Simulation summary

| formula | symmetry | method | result |
|---|---|---|---|
| monoclinic Ga₁₇Zn₁₁Cu | Cm | DFT (r2SCAN) | main component V_zz of the EFG tensor at Cu -0.68 ×10²¹ V/m²; asymmetry parameter of the electric field gradient at Cu 0.27; Cu quadrupolar coupling constant C_Q (absolute value) 3.62 MHz; highest pure quadrupole resonance frequency of copper 1.83 MHz |
| tetragonal Al₉Co₂La | I4₁/amd | DFT (r2SCAN) | main component V_zz of the EFG tensor at La -4.01 ×10²¹ V/m²; asymmetry parameter of the electric field gradient at La 0.00; La quadrupolar coupling constant C_Q (absolute value) 20.0 MHz; highest pure quadrupole resonance frequency of lanthanum 4.28 MHz; main component V_zz of the EFG tensor at Co 1.94 ×10²¹ V/m²; asymmetry parameter of the electric field gradient at Co 0.10 |
| tetragonal Ir₂NiMgB | P4/mmm | DFT (r2SCAN) | main component V_zz of the EFG tensor at Mg -0.95 ×10²¹ V/m²; asymmetry parameter of the electric field gradient at Mg 0.00; Mg quadrupolar coupling constant C_Q (absolute value) 4.58 MHz; highest pure quadrupole resonance frequency of magnesium 1.38 MHz; main component V_zz of the EFG tensor at Ni 2.38 ×10²¹ V/m²; asymmetry parameter of the electric field gradient at Ni 0.00 |
| monoclinic CoTl₂F₆ | C2/m | r²SCAN+U | main component V_zz of the EFG tensor at Tl -12.2 ×10²¹ V/m²; asymmetry parameter of the electric field gradient at Tl 0.76; main component V_zz of the EFG tensor at Co 14.3 ×10²¹ V/m²; asymmetry parameter of the electric field gradient at Co 0.04; Co quadrupolar coupling constant C_Q (absolute value) 145 MHz; highest pure quadrupole resonance frequency of cobalt 31.1 MHz |
| rhombohedral Zn₂Au₂Mg₂Sr | R3̄m | DFT (r2SCAN) | main component V_zz of the EFG tensor at Sr -2.96 ×10²¹ V/m²; asymmetry parameter of the electric field gradient at Sr 0.00; Sr quadrupolar coupling constant C_Q (absolute value) 21.8 MHz; highest pure quadrupole resonance frequency of strontium 3.64 MHz; main component V_zz of the EFG tensor at Mg 0.33 ×10²¹ V/m²; asymmetry parameter of the electric field gradient at Mg 0.00 |
| orthorhombic MnCrW | Imma | DFT (r2SCAN) | main component V_zz of the EFG tensor at Mn -2.01 ×10²¹ V/m²; asymmetry parameter of the electric field gradient at Mn 0.94; Mn quadrupolar coupling constant C_Q (absolute value) 16.0 MHz; highest pure quadrupole resonance frequency of manganese 4.29 MHz |
| triclinic SrC₄O₄·3H₂O | P1̄ | r²SCAN+rVV10 | main component V_zz of the EFG tensor at Sr -2.07 ×10²¹ V/m²; asymmetry parameter of the electric field gradient at Sr 0.80; Sr quadrupolar coupling constant C_Q (absolute value) 15.3 MHz; highest pure quadrupole resonance frequency of strontium 2.41 MHz |
| cubic In₂Sc₆BO | Fm3̄m | DFT (r2SCAN) | main component V_zz of the EFG tensor at Sc -6.31 ×10²¹ V/m²; asymmetry parameter of the electric field gradient at Sc 0.00; Sc quadrupolar coupling constant C_Q (absolute value) 33.6 MHz; highest pure quadrupole resonance frequency of scandium 7.19 MHz; main component V_zz of the EFG tensor at In 0.00 ×10²¹ V/m²; main component V_zz of the EFG tensor at B 0.00 ×10²¹ V/m² |
| CrO(PO4) | Cc | r²SCAN+U | main component V_zz of the EFG tensor at Cr 11.3 ×10²¹ V/m²; asymmetry parameter of the electric field gradient at Cr 0.13; Cr quadrupolar coupling constant C_Q (absolute value) 40.9 MHz; highest pure quadrupole resonance frequency of chromium 20.5 MHz; main component V_zz of the EFG tensor at P 0.74 ×10²¹ V/m²; asymmetry parameter of the electric field gradient at P 0.19 |
| triclinic LiAlPO₄F | P1̄ | DFT (r2SCAN) | main component V_zz of the EFG tensor at F 9.01 ×10²¹ V/m²; asymmetry parameter of the electric field gradient at F 0.69 |
| CaLa2GeN | P4/mmm | DFT (r2SCAN) | main component V_zz of the EFG tensor at Ca -8.14 ×10²¹ V/m²; asymmetry parameter of the electric field gradient at Ca 0.00; Ca quadrupolar coupling constant C_Q (absolute value) 8.03 MHz; highest pure quadrupole resonance frequency of calcium 1.72 MHz; main component V_zz of the EFG tensor at La -29.2 ×10²¹ V/m²; asymmetry parameter of the electric field gradient at La 0.02 |
| monoclinic (VO)₂(SeO₃)₂·5H₂O | C2/c | r²SCAN+U+rVV10 | main component V_zz of the EFG tensor at V 3.96 ×10²¹ V/m²; asymmetry parameter of the electric field gradient at V 0.55; V quadrupolar coupling constant C_Q (absolute value) 4.98 MHz; highest pure quadrupole resonance frequency of vanadium 1.03 MHz; main component V_zz of the EFG tensor at Se -35.0 ×10²¹ V/m²; asymmetry parameter of the electric field gradient at Se 0.11 |
| orthorhombic SnInLaGe | Pmmm | DFT (r2SCAN) | main component V_zz of the EFG tensor at La 4.30 ×10²¹ V/m²; asymmetry parameter of the electric field gradient at La 0.23; La quadrupolar coupling constant C_Q (absolute value) 21.4 MHz; highest pure quadrupole resonance frequency of lanthanum 4.57 MHz; main component V_zz of the EFG tensor at In 7.89 ×10²¹ V/m²; asymmetry parameter of the electric field gradient at In 0.47 |
| monoclinic Zr₄MgSc | P2₁/m | DFT (r2SCAN) | main component V_zz of the EFG tensor at Sc 1.38 ×10²¹ V/m²; asymmetry parameter of the electric field gradient at Sc 0.90; Sc quadrupolar coupling constant C_Q (absolute value) 7.37 MHz; highest pure quadrupole resonance frequency of scandium 1.44 MHz; main component V_zz of the EFG tensor at Mg 0.79 ×10²¹ V/m²; asymmetry parameter of the electric field gradient at Mg 0.69 |
| Cs3TlTh2Te6 | C2/m | r²SCAN+rVV10 | main component V_zz of the EFG tensor at Tl 11.7 ×10²¹ V/m²; asymmetry parameter of the electric field gradient at Tl 0.22; main component V_zz of the EFG tensor at Th -10.4 ×10²¹ V/m²; asymmetry parameter of the electric field gradient at Th 0.88; Th quadrupolar coupling constant C_Q (absolute value) 781 MHz; highest pure quadrupole resonance frequency of thorium 210 MHz |
| trigonal PdAgCsF₆ | P312 | DFT (r2SCAN) | main component V_zz of the EFG tensor at F 20.6 ×10²¹ V/m²; asymmetry parameter of the electric field gradient at F 0.19 |
| Cu3Ni3Te8 | R-3m | DFT (r2SCAN) | main component V_zz of the EFG tensor at Ni -2.06 ×10²¹ V/m²; asymmetry parameter of the electric field gradient at Ni 0.27; Ni quadrupolar coupling constant C_Q (absolute value) 8.05 MHz; highest pure quadrupole resonance frequency of nickel 4.07 MHz |
| triclinic C₁₀H₅BrF₆O₃S | P1̄ | r²SCAN+rVV10 | main component V_zz of the EFG tensor at S 7.63 ×10²¹ V/m²; asymmetry parameter of the electric field gradient at S 0.40; S quadrupolar coupling constant C_Q (absolute value) 12.8 MHz; highest pure quadrupole resonance frequency of sulfur 6.57 MHz; main component V_zz of the EFG tensor at Br 74.3 ×10²¹ V/m²; asymmetry parameter of the electric field gradient at Br 0.10 |
| monoclinic Fe₂AsP₃ | Pm | DFT (r2SCAN) | main component V_zz of the EFG tensor at As -18.3 ×10²¹ V/m²; asymmetry parameter of the electric field gradient at As 0.88; As quadrupolar coupling constant C_Q (absolute value) 138 MHz; highest pure quadrupole resonance frequency of arsenic 77.3 MHz |
| CaYPd5Si2 | P4/mmm | DFT (r2SCAN) | main component V_zz of the EFG tensor at Ca 0.43 ×10²¹ V/m²; asymmetry parameter of the electric field gradient at Ca 0.00; Ca quadrupolar coupling constant C_Q (absolute value) 0.424 MHz; highest pure quadrupole resonance frequency of calcium 0.091 MHz; main component V_zz of the EFG tensor at Y -3.90 ×10²¹ V/m²; asymmetry parameter of the electric field gradient at Y 0.00 |
| rhombohedral ZnMg₁₆La₂ | R3m | DFT (r2SCAN) | main component V_zz of the EFG tensor at Zn -1.05 ×10²¹ V/m²; asymmetry parameter of the electric field gradient at Zn 0.00; Zn quadrupolar coupling constant C_Q (absolute value) 3.09 MHz; highest pure quadrupole resonance frequency of zinc 0.927 MHz |
| rhombohedral GaMnCrC | R3m | DFT (r2SCAN) | main component V_zz of the EFG tensor at C 0.70 ×10²¹ V/m²; asymmetry parameter of the electric field gradient at C 0.00 |
| tetragonal Zr₅Si₂Sb | I4/mcm | DFT (r2SCAN) | main component V_zz of the EFG tensor at Si 2.92 ×10²¹ V/m²; asymmetry parameter of the electric field gradient at Si 0.31; main component V_zz of the EFG tensor at Sb 7.00 ×10²¹ V/m²; asymmetry parameter of the electric field gradient at Sb 0.00; Sb quadrupolar coupling constant C_Q (absolute value) 91.9 MHz; highest pure quadrupole resonance frequency of antimony 27.6 MHz |
| Rh2Pd | P-3m1 | DFT (r2SCAN) | main component V_zz of the EFG tensor at Rh 0.21 ×10²¹ V/m²; asymmetry parameter of the electric field gradient at Rh 0.00; main component V_zz of the EFG tensor at Pd 2.77 ×10²¹ V/m²; asymmetry parameter of the electric field gradient at Pd 0.00; Pd quadrupolar coupling constant C_Q (absolute value) 44.3 MHz; highest pure quadrupole resonance frequency of palladium 13.3 MHz |
| orthorhombic C₆H₄CuN₄O₂ | P2₁2₁2₁ | r²SCAN+rVV10 | main component V_zz of the EFG tensor at Cu -16.0 ×10²¹ V/m²; asymmetry parameter of the electric field gradient at Cu 0.94; Cu quadrupolar coupling constant C_Q (absolute value) 85.2 MHz; highest pure quadrupole resonance frequency of copper 48.5 MHz |
| orthorhombic ZnAu₃Mg₂Y₃ | Amm2 | DFT (r2SCAN) | main component V_zz of the EFG tensor at Mg 0.35 ×10²¹ V/m²; asymmetry parameter of the electric field gradient at Mg 0.52; Mg quadrupolar coupling constant C_Q (absolute value) 1.67 MHz; highest pure quadrupole resonance frequency of magnesium 0.478 MHz; main component V_zz of the EFG tensor at Zn 0.53 ×10²¹ V/m²; asymmetry parameter of the electric field gradient at Zn 0.02 |
| Y2Au2Bi | P4/mbm | r²SCAN+rVV10 | main component V_zz of the EFG tensor at Y -6.64 ×10²¹ V/m²; asymmetry parameter of the electric field gradient at Y 0.88; main component V_zz of the EFG tensor at Bi -50.0 ×10²¹ V/m²; asymmetry parameter of the electric field gradient at Bi 0.00; Bi quadrupolar coupling constant C_Q (absolute value) 510 MHz; highest pure quadrupole resonance frequency of bismuth 85.0 MHz |
| monoclinic CuV₂P₃O₁₂ | C2 | r²SCAN+U | main component V_zz of the EFG tensor at Cu 12.6 ×10²¹ V/m²; asymmetry parameter of the electric field gradient at Cu 0.77; Cu quadrupolar coupling constant C_Q (absolute value) 67.0 MHz; highest pure quadrupole resonance frequency of copper 36.6 MHz |
| AgHg2F6 | P42/mnm | DFT (r2SCAN) | main component V_zz of the EFG tensor at Ag 16.8 ×10²¹ V/m²; asymmetry parameter of the electric field gradient at Ag 0.26 |
| Fr2NiBr5 | I4mm | r²SCAN+U+rVV10 | main component V_zz of the EFG tensor at Fr 13.9 ×10²¹ V/m²; asymmetry parameter of the electric field gradient at Fr 0.01; main component V_zz of the EFG tensor at Ni 2.88 ×10²¹ V/m²; asymmetry parameter of the electric field gradient at Ni 0.00; Ni quadrupolar coupling constant C_Q (absolute value) 11.3 MHz; highest pure quadrupole resonance frequency of nickel 5.63 MHz |
| monoclinic CuIrLa₄ | P2₁/m | DFT (r2SCAN) | main component V_zz of the EFG tensor at Cu 5.24 ×10²¹ V/m²; asymmetry parameter of the electric field gradient at Cu 0.53; Cu quadrupolar coupling constant C_Q (absolute value) 27.9 MHz; highest pure quadrupole resonance frequency of copper 14.6 MHz |
| tetragonal HfCs₄Se₄ | I4̄2m | r²SCAN+rVV10 | main component V_zz of the EFG tensor at Cs 5.75 ×10²¹ V/m²; asymmetry parameter of the electric field gradient at Cs 0.11; Cs quadrupolar coupling constant C_Q (absolute value) 0.477 MHz; highest pure quadrupole resonance frequency of cesium 0.102 MHz; main component V_zz of the EFG tensor at Hf -1.23 ×10²¹ V/m²; asymmetry parameter of the electric field gradient at Hf 0.00 |